Formula, Case, Functional, Remark, Result
α-cristobalite SiO2(101) with 4.9 single silanols per nm², "reaction O-Co(C5H5)* + iPrOH → O-Co(OiPr)* + CpH (co-reactant's ligand exchange; following O-H* + CoCp2 → O-Co(C5H5)* + CpH; the grafted Co is bonded to one O and one OH of the surface), 1.63 nm² cell", transition-state theory on r2SCAN+rVV10, this method missed its lab check on barriers; a second program differs on some of this step's energies; the products lie above the transition state; the reference surface isn't in its lowest form; the reference surface relaxed to a lower form, log10 of the rate constant in s⁻¹ from the adsorbed state at 100 °C -0.5; log10 of the rate constant in s⁻¹ from the adsorbed state at 200 °C 2.1; log10 of the rate constant in s⁻¹ from the adsorbed state at 300 °C 3.8; log10 of the rate constant in s⁻¹ from the adsorbed state at 400 °C 5.1
"SiF₃-CH₂NH₂ cluster (modelling a low-k film, as deposited or after a plasma) undergoing Si-C bond cleavage by HF in water", "with 3 extra explicit water molecules and 1 M etchant, via an associative route", ωB97M-V/SMD//B3LYP-D4, this method missed its lab check, "ΔE_elec of the reactant complex vs. separated reactants -56.9 kJ/mol; electronic energy of the first saddle point (Si–O bond making with H transfer) relative to the separated-reactant asymptote -42.7 kJ/mol; ΔE_el (separated reactants → INT1 adduct) -119.1 kJ/mol; electronic energy of the second transition state relative to the separated reactants (Si-F forms and 3 H transfers) -82.1 kJ/mol; electronic energy of the second intermediate (adduct) relative to the isolated reactants -136.9 kJ/mol; electronic energy of transition state 3, where the silicon–carbon bond breaks and hydrogen is transferred, relative to infinitely separated reactants -16.1 kJ/mol"